formula; space group; case; functional; remark; result
In3Sc2Os; P4/mmm; -; HSE; -; lowest zone-center optical phonon frequency (negative if imaginary) 25.35 1/cm
Hg2AsI2; P-1, no. 2; at 6 gigapascals; HSE06+D3(BJ); -; calculated minimum direct energy gap 1.897 eV
BaTiTa2O8; P-3m1, no. 164; -; HSE06+BSE; -; "binding energy of the lowest zero-momentum exciton 1.022 eV; refractive index at 589 nm including excitonic effects 2.049"
Sr2AgAl; P4/mmm, no. 123; -; MACE-MPA-0 (machine-learned potential); without LO-TO splitting; maximum zone-center phonon frequency (no LO-TO splitting) 165 1/cm
Cu3S2; R32, no. 155; -; WC; -; calculated band gap E_g 0.00 eV
ordered GaP0.25Sb0.75; R3m, no. 160; -; GGA-PBEsol; -; near-Fermi-level density of states (DOS, window half-width ≈ 0.2 eV) 0.047 states/eV per atom
AlB2PAs2; Imm2, no. 44; +3.6% [010] uniaxial strain; r²SCAN; -; "lowest zone-center optical phonon frequency (negative if imaginary) 158.7 1/cm; lattice thermal conductivity (κ_xx + κ_yy + κ_zz)/3 at room temperature 96.98 W m⁻¹ K⁻¹; isotropic average of the lattice thermal conductivity tensor at room temperature in the absence of isotopic disorder 98.07 W m⁻¹ K⁻¹"
Ag2CdVTe4; I-42m; -; r²SCAN; -; "a 6.341 Å; c-axis length 12.69 Å; volumetric mass density 5.791 g/cc; ⟨d_NN⟩ 2.669 Å; d_min(V–first shell) 2.589 Å; longest V bond length in the first coordination shell 2.589 Å"
CuGaI4; I-4, no. 82; -; r²SCAN; without LO-TO splitting; maximum zone-center phonon frequency (no LO-TO splitting) 211 1/cm
InAlPBi; P-4m2, no. 115; -; DFT-LDA; -; lowest zone-center optical phonon frequency (negative if imaginary) 29.60 1/cm
NbCo2Zn; Fm-3m, no. 225; (001)-plane biaxial strain: +2.4%, cell clamped out of plane; GGA-PBEsol; -; "near-Fermi-level density of states (DOS, window half-width ≈ 0.2 eV) 0.629 states/eV per atom; average Fermi velocity 2.275 10⁵ m/s; spin polarisation near the Fermi level 62.35 %; largest on-site spin moment 0.578 Bohr magnetons; elastic strain energy 18.93 meV/atom; mean in-plane stress σ_∥ (positive = tensile) 9.641 GPa"
stannite Ag2ZnSnS4; -; (001) in-plane biaxial strain of +1%; CAM-B3LYP; -; calculated band gap E_g 4.04 eV
NbFeAs; F-43m, no. 216; -; GGA-PBEsol; -; average volume per atom 14.9 Å³ per atom
ordered Sc2Hf0.5Ti0.5In3; I4/mmm, no. 139; (001) in-plane biaxial strain of +2.25%; GGA-PBEsol; doubtful: two programs disagree under PBEsol; near-Fermi-level density of states (DOS, window half-width ≈ 0.4 eV) 0.803 states/eV per atom
RbKCaSnO4; P2/m; -; GGA-PBEsol; -; "Voigt–Reuss–Hill shear modulus 49.63 GPa; VRH-averaged elastic modulus E 124.5 GPa; ω_max(Γ) of the simulation cell 511.8 1/cm; E_mix (ref. K2CaSnO4 and Rb2CaSnO4, both P2/m) -11.79 meV/atom; Voigt-Reuss-Hill Poisson ratio ν_VRH 0.255; aggregate compressional wave velocity V_P 5.636 km s⁻¹"
Ba4Tl3InAs4; Cm, no. 8; -; HSE; -; "calculated minimum direct energy gap 1.346 eV; directionally averaged hole effective mass (harmonic mean) 0.444 m0"